{"compound": "NbMo3S7Se", "space_group": "P3m1", "method": "r2SCAN+D3(BJ)", "cell volume per atom [Å^3/atom]": 18.6}
{"compound": "In4SiO8", "space_group": "C2/m", "system": "at a pressure of 4 GPa", "method": "WC", "remark": "doubtful", "hole effective mass (harmonic mean over directions) [m_0]": 3.422}
{"compound": "NiCuAl", "space_group": "Imma", "system": "at 6 GPa", "method": "DFT-HSE06", "remark": "doubtful: the k-mesh, or the interpolation on it, may be too coarse", "average DOS within approximately ±0.2 eV of the Fermi level [states/eV per atom]": 0.374}
{"compound": "NiAg2CuSn2", "space_group": "Immm", "method": "SevenNet-l3i5 (machine-learned potential)", "formation energy [eV/atom]": 0.01}
{"compound": "SrCuTeO6", "space_group": "P-31m", "method": "DFT-PBEsol", "calculated energy gap [eV]": 0.00}
{"compound": "IrPdGe2Si2", "space_group": "R-3m", "method": "MACE-MPA-0 (machine-learned potential)", "bulk modulus B [GPa]": 138}
{"compound": "Ca4HfPtO8", "space_group": "P2/m", "system": "-1.5% biaxial strain in the (010) plane", "method": "DFT-HSE06", "strong optical absorption onset E_onset at 10 μm⁻¹ [eV]": 4.837, "reflectance at 589 nm [%]": 11.94, "index of refraction n for 589 nm light": 2.056, "589 nm extinction coefficient": 0.000, "index of refraction n for 193 nm light": 2.192, "193 nm extinction coefficient": 0.833}
{"compound": "SrTa2O6", "space_group": "P4/mmm", "method": "DFT-HSE06", "calculated direct gap Eg,dir [eV]": 4.182, "median optical transition energy E_med [eV]": 9.569, "experiment": "SrTa2O6 (orthorhombic, Pnma): band gap 4.4 eV"}
{"compound": "Ru3AlCo3", "space_group": "R3m", "system": "-1.2% uniaxial strain along [0001]", "method": "DFT-PBEsol", "remark": "not the ground state", "average DOS within approximately ±0.2 eV of the Fermi level [states/eV per atom]": 1.229, "spin polarization ratio near the Fermi energy [%]": -16.56, "largest local spin magnetic moment μ_spin [Bohr magnetons]": 1.534, "elastic strain energy [meV per atom]": 2.406, "stress along the uniaxial loading direction (positive for tension) [GPa]": -5.294}
{"compound": "nitrogen (N)", "space_group": "P63/mmc", "system": "at a pressure of 1 GPa", "method": "r2SCAN+D3(BJ)", "median optical transition energy E_med [eV]": 11.81}
{"compound": "Nd3GeN", "space_group": "Pm-3m", "method": "PET-OMat-S (machine-learned potential)", "bulk modulus B [GPa]": 79}
{"compound": "InAl7N2As6", "space_group": "Pmm2", "method": "DFT-r2SCAN", "formation energy [eV/atom]": -0.50}
{"compound": "CrNi3Al2", "space_group": "Cmmm", "system": "spins up-up-down", "method": "DFT (LDA)", "largest local spin magnetic moment μ_spin [Bohr magnetons]": 2.238}
{"compound": "molybdenum dioxide (MoO2)", "space_group": "Pa-3", "method": "DFT-r2SCAN", "average DOS within approximately ±0.4 eV of the Fermi level [states/eV per atom]": 0.232, "spin polarization ratio near the Fermi energy [%]": 96.88, "GH [GPa]": 118.3, "E_VRH [GPa]": 311.0, "elastic tensor component C11 [GPa]": 427.3, "elastic tensor component C12 [GPa]": 204.3}
{"compound": "Pb3Hg5S8", "space_group": "P3m1", "method": "DFT-PBEsol", "formation energy [eV/atom]": -0.21}
{"compound": "Ba2CuOsO6", "space_group": "I4/m", "system": "-3% biaxial strain in the (001) plane", "method": "SevenNet-l3i5 (machine-learned potential)", "remark": "doubtful", "elastic strain energy [meV per atom]": 3.513, "mean in-plane stress (negative in compression) [GPa]": -1.029}
{"compound": "PdPtCu2O4", "space_group": "P2/m", "system": "-1% uniaxial strain along [001]", "method": "DFT-PBEsol", "average DOS within approximately ±0.2 eV of the Fermi level [states/eV per atom]": 0.737, "stress along the uniaxial loading direction (positive for tension) [GPa]": -2.995}
{"compound": "BaCaSnBiO6", "space_group": "F-43m", "system": "at a pressure of 3 GPa", "method": "DFT-PBEsol", "cell volume per atom [Å^3/atom]": 14.6}
{"compound": "Sc3AlGaN5", "space_group": "Imm2", "method": "DFT-r2SCAN", "formation energy [eV/atom]": -1.56}
{"compound": "SnWO5", "space_group": "C2", "system": "+1% uniaxial deformation along [010]", "method": "DFT (LDA)", "effective mass of electrons [m_0]": 1.21}
{"compound": "Cs6TaNbSe8", "space_group": "P-43m", "method": "DFT-PBEsol", "193 nm extinction coefficient": 1.353}
{"compound": "MgNi2Te3", "space_group": "P6322", "system": "-1.6% biaxial strain in the (0001) plane", "method": "WC", "calculated energy gap [eV]": 0.00}
{"compound": "LaPt4Ag", "space_group": "F-43m", "method": "OFR2", "cell volume per atom [Å^3/atom]": 18.2}
{"compound": "Cu3Al", "space_group": "P63/mmc", "system": "-1.5% biaxial strain in the (10-10) plane", "method": "DFT-PBEsol", "cell volume per atom [Å^3/atom]": 11.8}